Simulation summary

## GdY2Mg3Pd2Ag in Amm2
DFT-r2SCAN results
d$_{NN}$(Mg–Ag): 2.76 Å
d$_{NN}$(Mg–Pd): 2.88 Å
d$_{NN}$(Gd–Pd): 3.04 Å
d$_{NN}$(Y–Pd): 3.04 Å

## tetragonal AcMnO$_4$ in I4$_1$/amd
r2SCAN+U results
magnetic moment per atom: 0.0 μ_B/atom

## Na4TbY3S8 in R-3m
DFT-HSE06 results
remark: 4f levels left out
calculated E$_g$: 3.2 eV

## orthorhombic Zr$_2$NiSi in Amm2
DFT-r2SCAN results
product of resistivity and electron mean free path along the least favourable axis: 16.8 ×10⁻¹⁶ Ω m²
spin polarisation of the current: 6 %

## monoclinic Ti$_3$CO in C2/c
DFT-r2SCAN results
Ti 3d partial density of states at the Fermi level per eV per Ti atom: 0.89
C 2p partial density of states at the Fermi level per eV per C atom: 0.080
O 2p partial density of states at the Fermi level per eV per O atom: 0.086

## tetragonal Pt$_5$InTe in P4/mmm
DFT-r2SCAN results
d$_{NN}$(Pt–Te): 2.72 Å
d$_{NN}$(Pt–In): 2.83 Å

## triclinic C$_{29}$H$_{29}$NO$_8$S$_2$ in P1
r2SCAN+rVV10 results
E_above_hull: 226 meV atom⁻¹
atomisation energy per atom: 4.93 eV per atom
crystallographic density D$_x$: 1.44 g/cm3

## tetragonal ordered Ni$_3$Sn$_{0.2}$Ge$_{0.8}$ in P4/mmm
DFT-r2SCAN results
mean atoms-in-molecules (AIM) charge on Ni: -0.10 e
mean atoms-in-molecules (AIM) charge on Sn: 0.60 e
mean atoms-in-molecules (AIM) charge on Ge: 0.22 e

## CoPd4Au in Pmmm
DFT-r2SCAN results
avg. Bader vol. (Co): 11.3 Å³
avg. Bader vol. (Pd): 15.3 Å³
avg. Bader vol. (Au): 17.0 Å³

## rhombohedral Fr$_8$AmO$_6$ in R$\bar{3}$
r2SCAN+rVV10 results
mean atoms-in-molecules (AIM) charge on Fr: 0.73 e
mean atoms-in-molecules (AIM) charge on Am: 2.27 e
mean atoms-in-molecules (AIM) charge on O: -1.35 e

## La4AuIn3 in P4/mmm
DFT-r2SCAN results
unscreened plasma frequency: 3.46 eV
root-mean-square Fermi velocity: 4.03 ×10⁵ m/s
interconnect figure of merit ρλ: 20.4 ×10⁻¹⁶ Ω m²
lowest free-carrier plasma energy: 3.35 eV
maximum plasma frequency: 3.67 eV
product of resistivity and electron mean free path along the most favourable axis: 18.1 ×10⁻¹⁶ Ω m²

## Ag4In5Ga in C2/m
DFT-r2SCAN results
formation energy from the elements: 0.0 eV per atom

## rhombohedral Sc$_4$NiRu$_2$Sn in R$\bar{3}$m
DFT-r2SCAN results
μ_Ni: 0.54 μ_B
μ_Ru: 0.27 μ_B
μ_Sn: 0.04 μ_B

## hexagonal CaRh$_6$P$_4$ in P$\bar{6}$m2
DFT-r2SCAN results
lightness (L*): 76
a* (CIELAB colour): 1
CIE b*: -3
metric chroma C*$_{ab}$: 3

## monoclinic Zr(HPO$_4$)$_2$·H$_2$O in P2$_1$/c
r2SCAN+rVV10 results
E_above_hull: 0.0 meV atom⁻¹
atomisation energy per atom: 5.22 eV per atom
crystallographic density D$_x$: 2.92 g/cm3
measured: density = 2.72 g/cm³ (α)

## BrS2SbSn in P21/m
r2SCAN+rVV10 results
3p-projected electron count per S site in the occupied bands: 4.6
centroid of the occupied S 3p PDOS (E$_{VBM}$ = 0): -2.83 eV
4p-projected electron count per Br site in the occupied bands: 5.4
centroid of the occupied Br 4p PDOS (E$_{VBM}$ = 0): -2.41 eV